Calculated properties

With LAK on r²SCAN geometries, we obtain for InAlP2:Se (space group P-4m2) with Se substituting 1.56% of P, [Se_P] = 3.4×10²⁰ cm⁻³ (ordered alloy, periodic dopants in charge state q = 0, undoped lattice parameters from r2SCAN, w/o SOC) (remark: the same calculation in HSE06 missed its lab check) an optical mass m_opt of the unperturbed host bands filled to the same electron concentration of 0.452 mₑ and a ħω_p (unscreened, undoped host in the RBA, equal electron density) of 1.02 eV.

With HSE06 on r²SCAN geometries, we obtain for Se_N-doped cubic BN (F-43m) at 3.12% N-site occupancy (2.7×10^21 cm^-3) (periodic dopants in charge state q = 0, undoped lattice parameters from r2SCAN, w/o SOC) (remark: this method missed its lab check) an optical mass m_opt of the unperturbed host bands filled to the same electron concentration of 0.431 mₑ and a ħω_p (unscreened, undoped host in the RBA, equal electron density) of 2.92 eV.

With HSE06 on r²SCAN+rVV10 geometries, we obtain for Cl-doped 2H-WSe2 (P63/mmc, 6.25% of Se sites substituted, 2.0×10²¹ cm⁻³) (bulk layered compound, periodic impurities in the neutral charge state, lattice vectors from r2SCAN+rVV10 before doping, SOC off) (remark: this method missed its lab check) an optical mass m_opt of the unperturbed host bands filled to the same electron concentration of 0.582 mₑ and a ħω_p (unscreened, undoped host in the RBA, equal electron density) of 2.18 eV.

With LAK on r²SCAN geometries, we obtain for the 3C polytype of SiC (F-43m) in which beryllium substitutes for 1.56% of the silicon atoms (7.6×10²⁰ dopants per cm³) (periodic dopant array, charge state q = 0, cell fixed to the undoped r2SCAN lattice, local symmetry 3m, no SOC) (remark: the same calculation in HSE06 missed its lab check; another form is close in energy, and other methods may prefer it) a hole optical mass from rigid-band filling of the pure host to the same carrier concentration of 0.692 mₑ and a bare plasma frequency ωp of the pristine host under rigid-band p-type doping to the same carrier density of 1.23 eV.

Calculations on 2H-phase WSe2 (P63/mmc) with 1% Cl-for-Se substitution (dopant concentration 3.2×10²⁰ cm⁻³) (bulk layered compound, periodic impurities in the neutral charge state, lattice vectors from r2SCAN+rVV10 before doping, SOC off) with TASK on r²SCAN+rVV10 geometries (remark: the same calculation in HSE06 missed its lab check) yield an optical mass m_opt of the unperturbed host bands filled to the same electron concentration of 0.573 mₑ and a ħω_p (unscreened, undoped host in the RBA, equal electron density) of 0.881 eV.

Calculations on 2H-phase MoSe2 (P63/mmc) with 2.08% Sb-for-Se substitution (dopant concentration 6.7×10²⁰ cm⁻³) (bulk layered compound, periodic impurities in the neutral charge state, lattice vectors from r2SCAN+rVV10 before doping, SOC off) with r²SCAN on r²SCAN+rVV10 geometries (remark: the same calculation in HSE06 missed its lab check; the sampled k-points may miss some valleys) yield an optical mass of the pristine host at the same hole density with compensating jellium of 1.00 mₑ and an unscreened plasma frequency ħω_p (undoped host, same hole density, compensating jellium) of 0.961 eV.

With LAK on r²SCAN geometries, we obtain for BP (F-43m) with 6.25% of the B atoms replaced by Sn (2.7×10²¹ cm⁻³) (periodic dopants in charge state q = 0, undoped lattice parameters from r2SCAN, w/o SOC) (remark: the same calculation in HSE06 missed its lab check) an optical mass m_opt of the unperturbed host bands filled to the same electron concentration of 0.452 mₑ and a ħω_p (unscreened, undoped host in the RBA, equal electron density) of 2.86 eV.

With DFT-r2SCAN, we obtain for AlSb (F-43m) with Se on 6.25% of the Sb sites (1.1×10²¹ cm⁻³) (periodic array of neutral dopants, at the undoped r2SCAN+rVV10 lattice, no spin-orbit coupling) (remark: the same calculation in HSE06 missed its lab check; the sampled k-points may miss some valleys) an electron effective mass from the plasma frequency (undoped host in jellium, same n) of 0.413 mₑ and an unscreened Drude plasma energy with the dopants replaced by jellium at the same free-electron density of 1.89 eV.

Calculations on Sb-doped 2H-WSe2 (P63/mmc, 6.25% of Se sites substituted, 2.0×10²¹ cm⁻³) (bulk layered compound, periodic impurities in the neutral charge state, lattice vectors from r2SCAN+rVV10 before doping, SOC off) with r²SCAN on r²SCAN+rVV10 geometries (remark: the same calculation in HSE06 missed its lab check) yield a hole optical mass from rigid-band filling of the pure host to the same carrier concentration of 0.904 mₑ and a bare plasma frequency ωp of the pristine host under rigid-band p-type doping to the same carrier density of 1.75 eV.

Calculations on bulk AlP (F-43m) in which 1.56% of the aluminum sites are occupied by silicon (impurity density 3.8×10²⁰ cm⁻³) (periodic dopants in charge state q = 0, undoped lattice parameters from r2SCAN, w/o SOC) with TASK on r²SCAN geometries (remark: the same calculation in HSE06 missed its lab check) yield an optical mass m_opt of the unperturbed host bands filled to the same electron concentration of 0.374 mₑ and a ħω_p (unscreened, undoped host in the RBA, equal electron density) of 1.18 eV.

With LAK on r²SCAN+rVV10 geometries, we obtain for HfS2, P-3m1 phase, with 11.1% of Hf replaced by Ta (1.7 × 10^21 cm^-3) (bulk layered compound, periodic impurities in the neutral charge state, lattice vectors from r2SCAN+rVV10 before doping, SOC off) (remark: the same calculation in HSE06 missed its lab check) an optical mass m_opt of the unperturbed host bands filled to the same electron concentration of 0.752 mₑ and a ħω_p (unscreened, undoped host in the RBA, equal electron density) of 1.74 eV.

With DFT-r2SCAN, we obtain for GaP (F-43m) with 6.25% of the Ga atoms replaced by Be (1.5×10²¹ cm⁻³) (periodic dopants in charge state q = 0, undoped lattice parameters from r2SCAN, w/o SOC) (remark: the same calculation in HSE06 missed its lab check) a hole optical mass from rigid-band filling of the pure host to the same carrier concentration of 0.483 mₑ and a bare plasma frequency ωp of the pristine host under rigid-band p-type doping to the same carrier density of 2.10 eV.

Calculations on bulk AlSb (F-43m) in which 3.12% of the antimony sites are occupied by tellurium (impurity density 5.4×10²⁰ cm⁻³) (periodic doping, neutral charge state, lattice vectors held at pristine r2SCAN+rVV10 values, SOC off) with DFT-r2SCAN (remark: the same calculation in HSE06 missed its lab check) yield an optical mass m_opt of the unperturbed host bands filled to the same electron concentration of 0.413 mₑ and a ħω_p (unscreened, undoped host in the RBA, equal electron density) of 1.34 eV.

Calculations on bulk AlSb (F-43m) in which 3.12% of the aluminum sites are occupied by zinc (impurity density 5.4×10²⁰ cm⁻³) (periodic doping, neutral charge state, lattice vectors held at pristine r2SCAN+rVV10 values, SOC off) with HSE06 on r²SCAN geometries (remark: this method missed its lab check) yield a hole optical mass from rigid-band filling of the pure host to the same carrier concentration of 0.413 mₑ and a bare plasma frequency ωp of the pristine host under rigid-band p-type doping to the same carrier density of 1.34 eV.

With TASK on r²SCAN geometries, we obtain for bulk BP (F-43m) in which 1.56% of the phosphorus sites are occupied by tellurium (impurity density 6.7×10²⁰ cm⁻³) (periodic dopants in charge state q = 0, undoped lattice parameters from r2SCAN, w/o SOC) (remark: the same calculation in HSE06 missed its lab check) an optical mass m_opt of the unperturbed host bands filled to the same electron concentration of 0.352 mₑ and a ħω_p (unscreened, undoped host in the RBA, equal electron density) of 1.62 eV.

Calculations on α-Ga2O3 (R-3c) with Sn/(Sn+Ga) = 6.25% (2.6×10²¹ cm⁻³) (periodic dopants in charge state q = 0, undoped lattice parameters from r2SCAN, w/o SOC) with TASK on r²SCAN geometries (remark: the same calculation in HSE06 missed its lab check) yield an optical mass m_opt of the unperturbed host bands filled to the same electron concentration of 0.539 mₑ and a ħω_p (unscreened, undoped host in the RBA, equal electron density) of 2.57 eV.

With DFT-r2SCAN, we obtain for InAlP2:C (space group P-4m2) with C substituting 3.12% of P, [C_P] = 6.8×10²⁰ cm⁻³ (ordered alloy, periodic dopants in charge state q = 0, undoped lattice parameters from r2SCAN, w/o SOC) (remark: the same calculation in HSE06 missed its lab check) a hole optical mass from rigid-band filling of the pure host to the same carrier concentration of 0.661 mₑ and a bare plasma frequency ωp of the pristine host under rigid-band p-type doping to the same carrier density of 1.19 eV.

With TASK on r²SCAN+rVV10 geometries, we obtain for 2H-MoS2 (P63/mmc) with Nb on 3.12% of the Mo sites (5.8×10²⁰ cm⁻³) (bulk layered crystal, periodic array of neutral dopants, at the undoped r2SCAN+rVV10 lattice, no spin-orbit coupling) (remark: the same calculation in HSE06 missed its lab check) a hole optical mass from rigid-band filling of the pure host to the same carrier concentration of 0.811 mₑ and a bare plasma frequency ωp of the pristine host under rigid-band p-type doping to the same carrier density of 0.990 eV.

Calculations on AlSb (F-43m) with 6.25% of the Al atoms replaced by Cd (1.1×10²¹ cm⁻³) (periodic doping, neutral charge state, lattice vectors held at pristine r2SCAN+rVV10 values, SOC off) with TASK on r²SCAN geometries (remark: the same calculation in HSE06 missed its lab check) yield a hole optical mass from rigid-band filling of the pure host to the same carrier concentration of 0.435 mₑ and a bare plasma frequency ωp of the pristine host under rigid-band p-type doping to the same carrier density of 1.84 eV.

With LAK on r²SCAN+rVV10 geometries, we obtain for Sb-doped 2H-MoSe2 (P63/mmc, 6.25% of Se sites substituted, 2.0×10²¹ cm⁻³) (bulk layered compound, periodic impurities in the neutral charge state, lattice vectors from r2SCAN+rVV10 before doping, SOC off) (remark: the same calculation in HSE06 missed its lab check; the sampled k-points may miss some valleys) an optical mass of the pristine host at the same hole density with compensating jellium of 1.07 mₑ and an unscreened plasma frequency ħω_p (undoped host, same hole density, compensating jellium) of 1.61 eV.

With LAK on r²SCAN geometries, we obtain for bulk AlAs (F-43m) in which 3.12% of the aluminum sites are occupied by beryllium (impurity density 6.8×10²⁰ cm⁻³) (periodic dopants in charge state q = 0, undoped lattice parameters from r2SCAN, w/o SOC) (remark: the same calculation in HSE06 missed its lab check) a hole optical mass from rigid-band filling of the pure host to the same carrier concentration of 0.568 mₑ and a bare plasma frequency ωp of the pristine host under rigid-band p-type doping to the same carrier density of 1.29 eV.

Calculations on 1.56 at.% Zn-substituted Si (Fd-3m, impurity density 7.7×10²⁰ cm⁻³) (periodic dopants in charge state q = 0, undoped lattice parameters from r2SCAN, w/o SOC) with DFT-r2SCAN (remark: the same calculation in HSE06 missed its lab check) yield a hole optical mass from rigid-band filling of the pure host to the same carrier concentration of 0.393 mₑ and a bare plasma frequency ωp of the pristine host under rigid-band p-type doping to the same carrier density of 2.33 eV.

With DFT-r2SCAN, we obtain for bulk BAs (F-43m) in which 1.56% of the arsenic sites are occupied by sulfur (impurity density 5.7×10²⁰ cm⁻³) (periodic dopants in charge state q = 0, undoped lattice parameters from r2SCAN, w/o SOC) (remark: the same calculation in HSE06 missed its lab check) an optical mass m_opt of the unperturbed host bands filled to the same electron concentration of 0.330 mₑ and a ħω_p (unscreened, undoped host in the RBA, equal electron density) of 1.54 eV.